Compound  System  Method  Remark  Result
Si-O hydrolysis step in acidic wet etching of SiO2 (modeled by the SiF3-OSi(OH)3 cluster) with aqueous H3O⁺  microsolvated by 2 extra waters, 1 mol/L etchant, associative route  PBE0-D3(BJ)/SMD//B3LYP-D4  this method missed its lab check; probably too high, as the hydronium must stay beside the bond  Gibbs free energy of activation ΔG‡ at 25 °C for the greatest climb from the reactants or any previously reached minimum 78.8 kJ mol⁻¹; common logarithm of the transition-state theory (TST) rate per bond per second in 1 molar etchant at 25 °C -1.0
F⁻-mediated oxidation of the Si-Si linkage of cluster SiH2(OH)-SiH3 (silicon model) by H2O2 in H2O  3 extra explicit H2O, preassociated etchant at 1 mol/L, multistep oxidation  ωB97M-V/C-PCM//B3LYP-D4  this method missed its lab check  Gibbs free energy of activation ΔG‡ at 25 °C for the greatest climb from the reactants or any previously reached minimum 53.5 kJ mol⁻¹; base-10 logarithm of the per-bond Eyring rate in s⁻¹ at 25 °C and a pre-associated etchant concentration of 1 mol L⁻¹ 3.4
the aqueous cleavage of the Si-N bond of Si(NHSiH3)2(NH2)-NH2 (a cluster model of silicon nitride) by water (helped by NH3)  3 further explicit waters, etchant at 1 mol/L, associative path  PBE0-D3(BJ)/SMD//B3LYP-D4  this method missed its lab check; ωB97M-V's Si-N barriers are far below those from measured etch rates  Gibbs free energy of activation ΔG‡ at 25 °C for the greatest climb from the reactants or any previously reached minimum 61.6 kJ mol⁻¹; common logarithm of the transition-state theory (TST) rate per bond per second in 1 molar etchant at 25 °C 2.0
Ti–O bond cleavage by HCl in the titanium silicate cluster model TiF3-OSi(OH)3 in aqueous solution  pathway with the new ligand coordinating to the metal first, 3 additional explicit waters, preformed etchant complex at 1 mol/L  ωB97M-V/SMD//B3LYP-D4  this method missed its lab check; rough, as its top isn't a saddle; the metal has fewer neighbors than in many solids, so may react far more easily than its film; the metal may hold too few waters; ωB97M-V's barriers on metals are below measured ones; forms with a further bridge, which can be much lower, were left out  Gibbs free energy of activation ΔG‡ at 25 °C for the greatest climb from the reactants or any previously reached minimum 43.2 kJ mol⁻¹; base-10 logarithm of the per-bond Eyring rate in s⁻¹ at 25 °C and a pre-associated etchant concentration of 1 mol L⁻¹ 5.2
breaking of the Si-O bond in a cluster model of SiO2, Si(OSiH3)(OH)2-OSiH3, on reaction with HF2⁻ in the aqueous phase  associative path, 1 extra explicit water, 1 M etchant  ωB97M-V/SMD//B3LYP-D4  this method missed its lab check; with so few waters the barrier may be far off  Gibbs free energy of activation ΔG‡ at 25 °C for the greatest climb from the reactants or any previously reached minimum 38.2 kJ mol⁻¹; common logarithm of the transition-state theory (TST) rate per bond per second in 1 molar etchant at 25 °C 6.1; log_10 of the per-bond second-order Eyring rate constant (M⁻¹ s⁻¹) at 25 °C in the dilute limit 6.1
the aqueous cleavage of the Si-Si bond of SiF-Si at a corner of a ten-atom cage cut from silicon and capped with H, as on a (111) face (a cluster model of silicon) by acid hydrolysis with H3O⁺  3 further explicit waters, etchant at 1 mol/L, associative path  ωB97M-V/SMD//B3LYP-D4  this method missed its lab check; rough, as its top isn't a saddle; a lower path may exist; probably too high, as the hydronium must stay beside the bond  Gibbs free energy of activation ΔG‡ at 25 °C for the greatest climb from the reactants or any previously reached minimum 165.0 kJ mol⁻¹; common logarithm of the transition-state theory (TST) rate per bond per second in 1 molar etchant at 25 °C -16.1; log_10 of the per-bond second-order Eyring rate constant (M⁻¹ s⁻¹) at 25 °C in the dilute limit -16.1
Si–Ge oxidation by ClO⁻(aq) in SiGe modeled as the SiH2(OH)-GeH3 cluster  oxidation in a single elementary step, 1 molar etchant, 3 more waters included explicitly  r²SCAN-D4/SMD//B3LYP-D4  this method missed its lab check; only the oxidant's O transfer was searched, and its Cl transfer may be much faster; ωB97M-V's barriers for Ge and SiGe are far above those from measured etch rates  Gibbs free energy of activation ΔG‡ at 25 °C for the greatest climb from the reactants or any previously reached minimum 31.4 kJ mol⁻¹; common logarithm of the transition-state theory (TST) rate per bond per second in 1 molar etchant at 25 °C 7.3
Si–O scission in Si(OH)2F-OH by H2F3⁻(aq)  microsolvated by 3 extra waters, 1 mol/L etchant, associative route  r²SCAN-D4/SMD//B3LYP-D4  this method missed its lab check  Gibbs free energy of activation ΔG‡ at 25 °C for the greatest climb from the reactants or any previously reached minimum 35.2 kJ mol⁻¹; common logarithm of the transition-state theory (TST) rate per bond per second in 1 molar etchant at 25 °C 6.6
aqueous cleavage of the Si-O bond of Si(OSi(OH)3)(OH)2-OSi(OH)3 (a cluster model of SiO2) by water (helped by H3PO4)  3 extra explicit H2O, [etchant] = 1 M, associative alternative to the lowest pathway found  PBE0-D3(BJ)/SMD//B3LYP-D4  this method missed its lab check  Gibbs free energy of activation ΔG‡ at 25 °C for the greatest climb from the reactants or any previously reached minimum 80.6 kJ mol⁻¹
the aqueous cleavage of the In-N bond of In(NH2)2(NH3)-NHIn(NH2)2(NH3) (a cluster model of InN) by HF  3 further explicit waters, etchant at 1 mol/L, a path on which the metal first binds the new group  ωB97M-V/C-PCM//B3LYP-D4  this method missed its lab check; the metal has fewer neighbors than in many solids, so may react far more easily than its film; the metal may hold too few waters; ωB97M-V's barriers on metals are below measured ones; forms with a further bridge, which can be much lower, were left out  Gibbs free energy of activation ΔG‡ at 25 °C for the greatest climb from the reactants or any previously reached minimum 46.6 kJ mol⁻¹; common logarithm of the transition-state theory (TST) rate per bond per second in 1 molar etchant at 25 °C 4.6
aqueous cleavage of the Si-Si bond of SiH2-SiH2 in the ring SiH2(SiH2)4 (a cluster model of amorphous silicon) by water  pure water, 3 explicit water molecules added, direct reaction, no adduct formed  ωB97M-V/SMD//B3LYP-D4  this method missed its lab check  Gibbs free energy of activation ΔG‡ at 25 °C for the greatest climb from the reactants or any previously reached minimum 116.2 kJ mol⁻¹; log10 of the per-bond transition state theory rate in s⁻¹ at 25 °C in pure H2O -7.6
nucleophilic cleavage by F⁻ of the Si–N bond in the Si(NH2)2(OH)-NHSiH3 cluster model of Si3N4 in aqueous media  associative path, 1 extra explicit water, 1 M etchant  PBE0-D3(BJ)/SMD//B3LYP-D4  this method missed its lab check; with so few waters the barrier may be far off; ωB97M-V's Si-N barriers are far below those from measured etch rates  Gibbs free energy of activation ΔG‡ at 25 °C for the greatest climb from the reactants or any previously reached minimum 52.9 kJ mol⁻¹; common logarithm of the transition-state theory (TST) rate per bond per second in 1 molar etchant at 25 °C 3.5
the aqueous cleavage of the Si-O bond of Si(OSiH3)F2-OSiH3 (a cluster model of SiO2) by H3PO4  6 further explicit waters, etchant at 1 mol/L, an alternative to the lowest path found, associative path  ωB97M-V/SMD//B3LYP-D4  this method missed its lab check  Gibbs free energy of activation ΔG‡ at 25 °C for the greatest climb from the reactants or any previously reached minimum 68.8 kJ mol⁻¹
the aqueous cleavage of the Ge-Ge bond of GeH2(GeH3)-GeH3 (a cluster model of germanium) by HF  2 further explicit waters, etchant at 1 mol/L, direct path with no adduct  PBE0-D3(BJ)/SMD//B3LYP-D4  this method missed its lab check; ωB97M-V's barriers for Ge and SiGe are far above those from measured etch rates  Gibbs free energy of activation ΔG‡ at 25 °C for the greatest climb from the reactants or any previously reached minimum 171.3 kJ mol⁻¹; common logarithm of the transition-state theory (TST) rate per bond per second in 1 molar etchant at 25 °C -17.2
aqueous-phase Si–Sb bond cleavage of SiF3–SbH2 by the HF2⁻ anion (cluster model of Si doped with Sb)  microsolvated by 3 extra waters, 1 mol/L etchant, associative route  LC-ωPBE-D3(BJ)/SMD//B3LYP-D4  this method missed its lab check  Gibbs free energy of activation ΔG‡ at 25 °C for the greatest climb from the reactants or any previously reached minimum 31.9 kJ mol⁻¹; common logarithm of the transition-state theory (TST) rate per bond per second in 1 molar etchant at 25 °C 7.2
Si–N bond-breaking reaction between HF2⁻ and a cluster mimicking silicon nitride (Si(OH)3-NHSiH3) under aqueous conditions  microsolvated by 4 extra waters, 1 mol/L etchant, associative route  ωB97M-V/C-PCM//B3LYP-D4  this method missed its lab check; ωB97M-V's Si-N barriers are far below those from measured etch rates  Gibbs free energy of activation ΔG‡ at 25 °C for the greatest climb from the reactants or any previously reached minimum 52.5 kJ mol⁻¹; common logarithm of the transition-state theory (TST) rate per bond per second in 1 molar etchant at 25 °C 3.6
Al–P bond cleavage in AlCl2(H2O)-PH2 (a cluster model of AlP) by HBr in aqueous solution  pathway with the new ligand coordinating to the metal first, 3 additional explicit waters, preformed etchant complex at 1 mol/L  r²SCAN-D4/SMD//B3LYP-D4  this method missed its lab check; the metal has fewer neighbors than in many solids, so may react far more easily than its film; the metal may hold too few waters; ωB97M-V's barriers on metals are below measured ones  Gibbs free energy of activation ΔG‡ at 25 °C for the greatest climb from the reactants or any previously reached minimum 46.7 kJ mol⁻¹; base-10 logarithm of the per-bond Eyring rate in s⁻¹ at 25 °C and a pre-associated etchant concentration of 1 mol L⁻¹ 4.6
aqueous cleavage of the Si-O bond of Si(OH)2-O in the ring Si(OH)2O(SiH2O)3 (a cluster model of SiO2) by HF with H3PO4  1 M pre-complexed etchant, +3 explicit H2O, associative route  ωB97M-V/C-PCM//B3LYP-D4  this method missed its lab check  Gibbs free energy of activation ΔG‡ at 25 °C for the greatest climb from the reactants or any previously reached minimum 65.5 kJ mol⁻¹; base-10 logarithm of the per-bond Eyring rate in s⁻¹ at 25 °C and a pre-associated etchant concentration of 1 mol L⁻¹ 1.3
Si–Ge bond cleavage in Si(GeH3)(OH)2-GeH3 (a cluster model of SiGe) by HF in aqueous solution  associative path, 1 extra explicit water, 1 M etchant  PBE0-D3(BJ)/SMD//B3LYP-D4  this method missed its lab check; ωB97M-V's barriers for Ge and SiGe are far above those from measured etch rates  Gibbs free energy of activation ΔG‡ at 25 °C for the greatest climb from the reactants or any previously reached minimum 83.1 kJ mol⁻¹; common logarithm of the transition-state theory (TST) rate per bond per second in 1 molar etchant at 25 °C -1.8
aqueous etching of the Si-Si bond of an edge SiH(OH)-Si on a ten-atom silicon cage capped with H (a cluster model of a (100) silicon face) by neutral HF with H3O⁺  3 further explicit waters, etchant at 1 mol/L, its parts already together, a second alternative to the lowest path found, direct path with no adduct  r²SCAN-D4/SMD//B3LYP-D4  this method missed its lab check  Gibbs free energy of activation ΔG‡ at 25 °C for the greatest climb from the reactants or any previously reached minimum 107.0 kJ mol⁻¹
aqueous oxidation of the Si-H bond of Si(OH)-H on an edge of a ten-atom cage cut from silicon and capped with H, as on a (100) face (a cluster model of silicon) by ClO⁻  with 3 extra water molecules treated explicitly, 1 mol L⁻¹ etchant, oxidation via a multistep mechanism  LC-ωPBE-D3(BJ)/SMD//B3LYP-D4  this method missed its lab check; only the oxidant's O transfer was searched, and its Cl transfer may be much faster  Gibbs free energy of activation ΔG‡ at 25 °C for the greatest climb from the reactants or any previously reached minimum 91.9 kJ mol⁻¹; common logarithm of the transition-state theory (TST) rate per bond per second in 1 molar etchant at 25 °C -3.3
the aqueous cleavage of the Ge-Ge bond of GeH(GeH3)2-GeH3 (a cluster model of germanium) by HF2⁻ with NH4⁺  3 further explicit waters, etchant at 1 mol/L, its parts already together, direct path with no adduct  r²SCAN-D4/SMD//B3LYP-D4  this method missed its lab check; rough, as its top isn't a saddle; ωB97M-V's barriers for Ge and SiGe are far above those from measured etch rates  Gibbs free energy of activation ΔG‡ at 25 °C for the greatest climb from the reactants or any previously reached minimum 157.9 kJ mol⁻¹; base-10 logarithm of the per-bond Eyring rate in s⁻¹ at 25 °C and a pre-associated etchant concentration of 1 mol L⁻¹ -14.9
aqueous cleavage of the Ge-Ge bond of Ge(OH)-Ge at a corner of a ten-atom germanium cage capped with H, as on a (111) face (a cluster model of germanium), by HF2⁻  microsolvated by 3 extra waters, 1 mol/L etchant, associative route  LC-ωPBE-D3(BJ)/SMD//B3LYP-D4  this method missed its lab check; ωB97M-V's barriers for Ge and SiGe are far above those from measured etch rates  Gibbs free energy of activation ΔG‡ at 25 °C for the greatest climb from the reactants or any previously reached minimum 158.2 kJ mol⁻¹; common logarithm of the transition-state theory (TST) rate per bond per second in 1 molar etchant at 25 °C -14.9
Si–H oxidation in SiH(SiH3)2–H (Si cluster model) by H2O2(aq)  without additional explicit water molecules, one-step (concerted) oxidation, etchant at 1 M  ωB97M-V/C-PCM//B3LYP-D4  this method missed its lab check  Gibbs free energy of activation ΔG‡ at 25 °C for the greatest climb from the reactants or any previously reached minimum 176.6 kJ mol⁻¹; common logarithm of the transition-state theory (TST) rate per bond per second in 1 molar etchant at 25 °C -18.1